DFT results

A surface Ir atom (bonded to H and 9 Ir, and to C and B of the adsorbate; 0.1 Å above the adsorbate-free surface's top heavy atom) beside reacted BMe3 (split into C2H6B (on Ir) and CH3 (on Ir)) on clean (111) surface of iridium (adsorption density 0.98 nm⁻²) was studied in r2SCAN on r2SCAN+rVV10 geometries (remark: other products may be lower), where its Bader charge on Ir in the ground state equals 0.07 e and its Ir Bader charge (core-hole state, incl. hole charge) equals -0.08 e.